Calculated properties

r2SCAN gives U₂Re₂C₃ (uranium rhenium carbide) in C2/m, No. 12 an incompressibility of 170 GPa.
r2SCAN gives dihydroxyaluminum sodium carbonate in Imma, No. 74 a stiffness coefficient c44 of 17.9 GPa, a stiffness coefficient c55 of 28.6 GPa and a stiffness coefficient c66 of 10.3 GPa.
r²SCAN+rVV10 shifted to the HSE06 gap predicts that Cs₂Pb₂TeS₂ in C2/m, No. 12 has a zero-frequency electronic refractive index of 2.47, a high-frequency dielectric constant of 6.11, a n at 589 nm of 3.20, a long-wavelength birefringence of 0.626, a birefringence value (Δn) at λ = 589 nm of 1.818 and a photon energy at which the direct absorption coefficient reaches 1 μm⁻¹ of 1.95 eV.
r2SCAN gives GdPdSn in Pnma an interband part of Im ε(ω) at a photon energy of 3 eV of 10 and an interband part of Im ε(ω) at a photon energy of 5 eV of 8.7.
r²SCAN+rVV10 shifted to the HSE06 gap gives Cs₂LiScBr₆ (cesium lithium scandium bromide) in R3̄m, No. 166 a real part of the refractive index at 589 nm with the electric field perpendicular to c of 1.88 and a RI at 589 nm (along c) of 1.89.
r2SCAN gives CaPtInGa intermetallic in C2/m, No. 12 a stiffness coefficient c46 of 3.4 GPa.
r2SCAN predicts that YTiNi intermetallic in P4/nmm, No. 129 has a L* value of 75, an a* value of 0.00, a CIELAB yellow-blue coordinate b* of 1 and a C*ab of 1.
r2SCAN gives ZnMnSe2 in P3m1 a Vzz(Zn) of 0.092 ×10²¹ V/m², a ηQ(Zn) of 0.52, a Zn quadrupolar coupling magnitude of 0.272 MHz, a highest ν_NQR(Zn) of 0.078 MHz, a Vzz(Mn) of -0.31 ×10²¹ V/m² and a ηQ(Mn) of 0.69.
r2SCAN gives LuGe2 in Cmcm a Vzz(Lu) of -4.07 ×10²¹ V/m², a ηQ(Lu) of 0.59, a Lu quadrupolar coupling magnitude of 343 MHz and a highest ν_NQR(Lu) of 70.9 MHz.
r²SCAN+U predicts that Rb₂NpSi₃O₉ in P6₃/m, No. 176 has a Vzz(Rb) of 5.93 ×10²¹ V/m², a ηQ(Rb) of 0.00, a Rb quadrupolar coupling magnitude of 19.1 MHz, a highest ν_NQR(Rb) of 9.57 MHz, a Vzz(Si) of 3.15 ×10²¹ V/m² and a ηQ(Si) of 0.91.
r²SCAN+U gives vanadium(IV) carbonate in C2/c, No. 15 a density of states effective mass for electrons of 3.0 m0, an effective density of states for electrons at room temperature of 1.3e+20 cm⁻³, a gap to the next-higher conduction band in the same spin channel of 0.16 eV, an opposite-spin CB edge relative to the overall CB minimum of 0.71 eV, a hole effective mass of 2.9 m0 and an effective hole mass for density of states calculations of 2.8 m0.
r2SCAN predicts that Ti2Te in Cmcm has an interband part of Im ε(ω) at a photon energy of 0.5 eV of 45, an interband part of Im ε(ω) at a photon energy of 0.75 eV of 43, an interband part of Im ε(ω) at a photon energy of 1 eV of 36, an interband part of Im ε(ω) at a photon energy of 1.25 eV of 28, an interband part of Im ε(ω) at a photon energy of 1.5 eV of 26 and an interband part of Im ε(ω) at a photon energy of 2 eV of 20.
r²SCAN+U+rVV10 predicts that Rb2CeCuCl8 in P-1 has a calculated smallest direct gap of 1.29 eV.
HSE06 predicts that Cs2Tb6N2Te7 in C2/m (remark: 4f levels left out) has a calculated VBM–CBM gap of 1.38 eV.
r2SCAN predicts that Au₃Zn₅ intermetallic in Cmmm, No. 65 has an unscreened Drude plasma energy of 8.72 eV, an unscreened plasma energy (minimum over polarisation directions) of 8.25 eV, an energy of the lowest-lying plasmon of 10.84 eV, a −ε′/ε″ (633 nm) of 1.4, an αs (opaque sample) of 17 % and a T_vis of a 10 nm film of 22 %.
r²SCAN+U predicts that LiTiV2O6 in P1 has an effective mass of electrons of 5.00 m0.
r2SCAN predicts that Zr₄GaC₂P in P6̄m2, No. 187 (remark: metallic, and in good metals electrons carry most of the heat) has a Pugh's ductility index (B/G) of 1.47, a longitudinal elastic wave velocity (vl) of 6.85 km/s, a transverse sound velocity of 4.09 km/s, an average speed of sound of 4.53 km/s, a characteristic Debye temperature Θ of 530 K and a minimum phonon thermal conductivity of 1.3 W/mK.
r²SCAN+rVV10 gives KAg₂LaCl₆ (potassium silver lanthanum chloride) in R3, No. 146 a Vzz(K) of 0.88 ×10²¹ V/m², a ηQ(K) of 0.00, a K quadrupolar coupling magnitude of 1.28 MHz, a highest ν_NQR(K) of 0.641 MHz, a Vzz(La) of 2.02 ×10²¹ V/m² and a ηQ(La) of 0.00.
r2SCAN predicts that NaEuCoH6 in F-43m has a highest ν_NQR(H) of 0.051 MHz.
r2SCAN predicts that Ca₂CeHfP₄ (calcium cerium hafnium phosphide) in P2/m, No. 10 has a calculated VBM–CBM gap of 0.34 eV.
r2SCAN predicts that Pd₂In₂Al intermetallic in P3̄m1, No. 164 has an average imaginary part of the interband relative permittivity (800–2500 nm) of 14.
r²SCAN + spin-orbit coupling predicts that Cs₄Mg₃F₁₀ (cesium magnesium fluoride) in Cmce, No. 64 has an electronic band gap at the r2SCAN+SOC level of 7.35 eV.
r2SCAN gives RbAuF4 in I4/mcm a ∂Eg/∂p of -15.2 meV/GPa, a calculated V(dE_g/dV) of 0.33 eV, a calculated direct-gap volume deformation potential aV of 0.20 eV and a modulus of hydrostatic compression of 21.5 GPa.
r2SCAN predicts that RbIrCdIn₂ intermetallic in P4/mmm, No. 123 has a volume of 28.7 Å3/atom.
r²SCAN+U+rVV10 shifted to the HSE06 gap gives C₃H₇MnNO₇ in P2₁2₁2₁, No. 19 a n (E ∥ a, λ = 589 nm) of 1.58, a refractive index along the b axis at 589 nm of 1.57 and a RI at 589 nm (along c) of 1.53.
HSE06 gives CrSb(SeO3)4 in P21/c a calculated VBM–CBM gap of 3.97 eV.
r2SCAN predicts that Tm₂AlSi₂ (thulium aluminum silicide) in Immm, No. 71 has an unscreened Drude plasma energy of 4.34 eV, an unscreened plasma energy (minimum over polarisation directions) of 3.24 eV, an energy of the lowest-lying plasmon of 15.84 eV, an αs (opaque sample) of 48 %, a T_vis of a 10 nm film of 23 % and a hyperbolic bandwidth of 0.00 eV.
r²SCAN+rVV10 predicts that AgHg₅O₆ (silver mercury oxide) in P1̄, No. 2 has an electron effective mass along a direction 4° from [110] of 0.89 m0, an electron effective mass along a direction 14° from [11̄0] of 1.8 m0 and an electron effective mass in a direction tilted 14 degrees from the perpendicular to the ab plane of 3.7 m0.
r2SCAN predicts that ScHfIr intermetallic in Pnma, No. 62 has a dNN(Hf–Ir) of 2.62 Å and a dNN(Sc–Ir) of 2.66 Å.
r2SCAN predicts that LaPt2Zn in R-3m has a Fermi-level DOS including spin-orbit effects of 0.33 per eV per atom and a cohesive energy with SOC of 4.86 eV atom⁻¹.
r²SCAN + spin-orbit coupling gives ScNi₂B₂ (scandium nickel boride) in I4/mmm, No. 139 an orbital contribution to the Ni magnetic moment with spins oriented along the c axis of 0.004 μ_B and a local orbital moment on Ni for spin quantisation along the a axis of 0.004 μ_B.
r²SCAN+rVV10 predicts that Ba₄Se₃S in Cmmm, No. 65 has a formation enthalpy of -2.40 eV atom⁻¹.